First-principles data

When one impact of a neutral 5 eV F atom on Si(100)-2×1 fully covered by F-Si-Si-F dimers (θ$_{i}$ = 0°, b = 1.31 Å from Si at −2.5 Å and 0.63 Å from Si at −3.9 Å relative to the top, T$_{slab}$ = 0 K) is calculated with r2SCAN molecular dynamics (remark: not checked against measurements; one trajectory, not a mean), the z$_{top}$ − z_F for the F that stays, relaxed, with z$_{top}$ the host's highest atom is 3.0 angstrom, the number of the slab's bonds left broken between the atoms that remain, after relaxing is 1 and the bond formation count in the slab between the remaining atoms, after relaxing is 0.00.